Simulation summary

| Crystal | System | Theory | Remark | Result |
|---|---|---|---|---|
| initially bare Al(100), after adsorbing 6.3 H per nm² | reaction H(g) → H(surface), 1.27 nm² cell | r2SCAN+rVV10 | this method missed its lab check | average reaction energy from zero to this coverage -2.37 eV |
| (0001)-oriented GaN with OH (θ = 0.75) and H2O (θ = 0.25) preadsorbed on separate top Ga atoms, plus HCl adsorbed at an areal density of 1.0 × 10¹⁴ cm⁻² | reaction HCl(g) → HCl(surface, split or whole), 1.05 nm² surface cell | HSE06//r2SCAN+rVV10 | not checked against measurements; the polar slab has an unscreened field; the starting surface has a lower form | average reaction energy from zero to this coverage -1.20 eV |
| initially bare α-Al2O3(0001) with 7.3 × 10¹⁴ O atoms/cm² each replaced by 2 F | reaction O(surface) + F2(g) → 2 F(surface) + 1/2 O2(g), 1.37 nm² surface cell | RPBE//r2SCAN+rVV10 | not checked against measurements; a rebuilt layer, which a real surface needn't reach | average reaction energy from zero to this coverage -5.02 eV |
| monolayer MoS2, after adsorbing 0.7 O per nm² | reaction O(g) → O(surface), 1.40 nm² cell | r2SCAN+rVV10 | not checked against measurements | average reaction energy from zero to this coverage -3.39 eV |
| Mo(110) + 3.6 Cl/nm² (adsorbed on the bare surface) | reaction 1/2 Cl2(g) → Cl(surface), 0.84 nm² surface cell | rev-vdW-DF2//r2SCAN+rVV10 | r2SCAN+rVV10 missed its lab check | average reaction energy from zero to this coverage -3.03 eV; average ΔE of reaction over the coverage range from 1.2 per nm² to the present coverage -3.04 eV |
| Au(100) + 11.9 Br/nm² (adsorbed on the bare surface) | reaction 1/2 Br2(g) → Br(surface), 1.34 nm² surface cell | RPBE//r2SCAN+rVV10 | r2SCAN+rVV10 missed its lab check; a rebuilt layer, which a real surface needn't reach | average reaction energy from zero to this coverage -0.38 eV; average ΔE of reaction over the coverage range from 8.9 per nm² to the present coverage -0.13 eV |
| (100)-(2×1) Si0.5Ge0.5 with a single H on each dimer atom, having adsorbed 0.8 HCl per nm² | reaction HCl(g) → HCl(surface, split or whole), 1.23 nm² surface cell | rev-vdW-DF2//r2SCAN+rVV10 | r2SCAN+rVV10 missed its lab check on metals; a rebuilt layer, which a real surface needn't reach; one random arrangement of the alloy | average reaction energy from zero to this coverage -0.92 eV |
| initially bare Ru(0001), after adsorbing 5.3 S per nm² | reaction 1/2 S2(g) → S(surface), 0.76 nm² cell | r2SCAN+rVV10 | this method missed its lab check | average reaction energy from zero to this coverage -3.49 eV; average ΔE of reaction over the coverage range from 4.0 per nm² to the present coverage -2.95 eV |
| initially bare surface of amorphous HfO2 with sulfur replacing 10.0 oxygen atoms per square nanometer | reaction O(surface) + H2S(g) → S(surface) + H2O(g), 1.20 nm² surface cell | HSE06//r2SCAN+rVV10 | not checked against measurements; a rebuilt layer, which a real surface needn't reach; one patch of a glass that a learned potential made; the slab may be too thin | average reaction energy from zero to this coverage 0.47 eV; average ΔE of reaction over the coverage range from 7.5 per nm² to the present coverage 0.87 eV |
| α-quartz SiO2(0001), geminal silanol coverage 9.7 nm⁻², after Cl replacement of 6.3 nm⁻² OH | reaction OH(surface) + HCl(g) → Cl(surface) + H2O(g), 1.44 nm² surface cell | rev-vdW-DF2//r2SCAN+rVV10 | not checked against measurements | average reaction energy from zero to this coverage 0.46 eV; average ΔE of reaction over the coverage range from 3.5 per nm² to the present coverage 0.47 eV |
| Ag(100) + 3.0 Cl/nm² (adsorbed on the bare surface) | reaction 1/2 Cl2(g) → Cl(surface), 1.33 nm² surface cell | r2SCAN+rVV10 | this method missed its lab check | average reaction energy from zero to this coverage -2.18 eV; average ΔE of reaction over the coverage range from 0.8 per nm² to the present coverage -2.18 eV |
| initially bare Cu(100), after adsorbing 15.8 Br per nm² | reaction Br(g) → Br(surface), 1.01 nm² cell | rev-vdW-DF2//r2SCAN+rVV10 | r2SCAN+rVV10 missed its lab check; a rebuilt layer, which a real surface needn't reach | average reaction energy from zero to this coverage -2.43 eV |
| (2×1)-reconstructed Si(100) with OH/H-capped dimers (one of each per dimer, every OH on the same side of the row) after OH→F exchange of 0.8 per nm² | reaction OH(surface) + 1/2 F2(g) → F(surface) + 1/2 O2(g) + 1/2 H2(g), 1.18 nm² surface cell | r2SCAN+rVV10 | this method missed its lab check on metals | average reaction energy from zero to this coverage -0.68 eV |
| Ir(111) + 1.3 N/nm² (adsorbed on the bare surface) | reaction NH3(g) → N(surface) + 3/2 H2(g), 0.76 nm² surface cell | rev-vdW-DF2//r2SCAN+rVV10 | r2SCAN+rVV10 missed its lab check | average reaction energy from zero to this coverage 0.55 eV |
| initially bare W(110), after adsorbing 10.6 Cl per nm² | reaction HCl(g) → Cl(surface) + 1/2 H2(g), 0.85 nm² cell | RPBE//r2SCAN+rVV10 | r2SCAN+rVV10 missed its lab check | average reaction energy from zero to this coverage -0.95 eV |
| AlN(0001), with NH2 on three in four of the top Al atoms and NH3 on the rest, after replacing 1.0 NH2 per nm² by Br | reaction NH2(surface) + 1/2 Br2(g) → Br(surface) + 1/2 N2(g) + H2(g), 1.00 nm² cell | HSE06//r2SCAN+rVV10 | not checked against measurements; the polar slab has an unscreened field | average reaction energy from zero to this coverage -0.34 eV |
| Ni(111) + 1.6 S/nm² (adsorbed on the bare surface) | reaction 1/2 S2(g) → S(surface), 0.62 nm² surface cell | rev-vdW-DF2//r2SCAN+rVV10 | r2SCAN+rVV10 missed its lab check; its electronic state is in doubt | average reaction energy from zero to this coverage -2.81 eV |
| initially bare amorphous InGaZnO4, after replacing 6.0 O per nm² by 2 Br each | reaction O(surface) + Br2(g) → 2 Br(surface) + 1/2 O2(g), 1.16 nm² cell | RPBE//r2SCAN+rVV10 | not checked against measurements; a rebuilt layer, which a real surface needn't reach; one patch of a glass that a learned potential made | average reaction energy from zero to this coverage -0.34 eV |
| fluorinated (110) face of rutile-phase SnO2 carrying 4.7 terminal and 4.7 bridging fluorine atoms per square nanometer, after exchange of 1.6 oxygen atoms per square nanometer for 2 F apiece | reaction O(surface) + F2(g) → 2 F(surface) + 1/2 O2(g), 1.29 nm² surface cell | r2SCAN+rVV10 | not checked against measurements; a rebuilt layer, which a real surface needn't reach; sensitive to the slab's thickness | average reaction energy from zero to this coverage -3.24 eV |
| HF adsorbed at 4.5 nm⁻² on hydroxylated bixbyite In2O3(111) bearing 3.4 bridge-bonded OH per nm² | reaction HF(g) → HF(surface, split or whole), 1.78 nm² surface cell | HSE06//r2SCAN+rVV10 | not checked against measurements; a rebuilt layer, which a real surface needn't reach | average reaction energy from zero to this coverage -1.20 eV; average ΔE of reaction over the coverage range from 3.4 per nm² to the present coverage -0.87 eV |
| HCl-exposed hydroxylated wurtzite ZnO(0001) surface (initially 5.6 bridging OH per nm², 5.5 HCl per nm² adsorbed) | reaction HCl(g) → HCl(surface, split or whole), 1.08 nm² surface cell | HSE06//r2SCAN+rVV10 | not checked against measurements; a rebuilt layer, which a real surface needn't reach; the polar slab has an unscreened field | average reaction energy from zero to this coverage -1.77 eV; average ΔE of reaction over the coverage range from 3.7 per nm² to the present coverage -1.36 eV |
| Pt(111) + 1.2 I/nm² (adsorbed on the bare surface) | reaction I(g) → I(surface), 0.80 nm² surface cell | RPBE//r2SCAN+rVV10 | r2SCAN+rVV10 missed its lab check; r2SCAN+rVV10's magnetism here may be an artefact | average reaction energy from zero to this coverage -2.17 eV |
| a-TiO2(101) (a = anatase), initially bare, with 0.9 O per nm² each replaced by 2 F | reaction O(surface) + F2(g) → 2 F(surface) + 1/2 O2(g), 1.16 nm² surface cell | HSE06//r2SCAN+rVV10 | not checked against measurements | average reaction energy from zero to this coverage -4.53 eV |
| bare 2×1-reconstructed diamond(100), dimers symmetric, following oxygen adsorption to 1.0 × 10¹⁴ cm⁻² | reaction O(g) → O(surface), 1.01 nm² surface cell | r2SCAN+rVV10 | this method missed its lab check on metals; r2SCAN+rVV10's magnetism here may be an artefact | average reaction energy from zero to this coverage -5.10 eV |
| initially bare TiN(111), ending in Ti, after replacing 1.1 N per nm² by 3 Cl each | reaction N(surface) + 3 HCl(g) → 3 Cl(surface) + NH3(g), 0.93 nm² cell | RPBE//r2SCAN+rVV10 | not checked against measurements; its electronic state is in doubt | average reaction energy from zero to this coverage -5.19 eV |
| 4H-SiC(0001) surface with one OH on every topmost Si atom, after substitution of Cl for 6.1 OH per nm² | reaction OH(surface) + HCl(g) → Cl(surface) + H2O(g), 0.98 nm² surface cell | HSE06//r2SCAN+rVV10 | r2SCAN+rVV10 missed its lab check on metals; on the hexagonally stacked one of this polytype's two terraces; the starting surface has a lower form | average reaction energy from zero to this coverage 0.51 eV; average ΔE of reaction over the coverage range from 3.1 per nm² to the present coverage 0.57 eV |
| previously bare (111) facet of bixbyite-phase Y2O3 on which O atoms at an areal density of 3.1 nm⁻² have each been replaced with 2 Cl | reaction O(surface) + Cl2(g) → 2 Cl(surface) + 1/2 O2(g), 1.94 nm² surface cell | rev-vdW-DF2//r2SCAN+rVV10 | not checked against measurements; a rebuilt layer, which a real surface needn't reach | average reaction energy from zero to this coverage -2.21 eV |
| hydroxylated monoclinic ZrO2(-111), with 4.5 bridging OH per nm², after replacing 1.5 OH per nm² by Cl | reaction OH(surface) + HCl(g) → Cl(surface) + H2O(g), 1.33 nm² cell | r2SCAN+rVV10 | not checked against measurements | average reaction energy from zero to this coverage -0.62 eV; average ΔE of reaction over the coverage range from 0.8 per nm² to the present coverage -0.61 eV |
| Si3N4(10-10) (β phase, clean surface + 0.8 adsorbed HF per nm²) | reaction HF(g) → HF(surface, split or whole), 1.32 nm² surface cell | rev-vdW-DF2//r2SCAN+rVV10 | not checked against measurements; a rebuilt layer, which a real surface needn't reach | average reaction energy from zero to this coverage -4.44 eV |
| hydroxylated β-Ga2O3(010) surface (5.8 terminal OH nm⁻², 5.8 bridging OH nm⁻²) after substitution of F for 11.6 OH nm⁻² | reaction OH(surface) + 1/2 F2(g) → F(surface) + 1/2 O2(g) + 1/2 H2(g), 1.37 nm² surface cell | HSE06//r2SCAN+rVV10 | not checked against measurements; a rebuilt layer, which a real surface needn't reach | average reaction energy from zero to this coverage -0.44 eV |
| initially bare Ge(100), with buckled dimers (p(2×2)), after adsorbing 12.5 O per nm² | reaction 1/2 O2(g) → O(surface), 1.28 nm² cell | HSE06//r2SCAN+rVV10 | r2SCAN+rVV10 missed its lab check on metals; a rebuilt layer, which a real surface needn't reach | average reaction energy from zero to this coverage -2.63 eV; average ΔE of reaction over the coverage range from 9.4 per nm² to the present coverage -2.61 eV |
| initially clean (100) surface of MgO after 5.7 O per nm² have each been replaced by 2 F | reaction O(surface) + 2 HF(g) → 2 F(surface) + H2O(g), 1.41 nm² surface cell | r2SCAN+rVV10 | not checked against measurements; a rebuilt layer, which a real surface needn't reach | average reaction energy from zero to this coverage -2.40 eV; average ΔE of reaction over the coverage range from 2.8 per nm² to the present coverage -2.61 eV |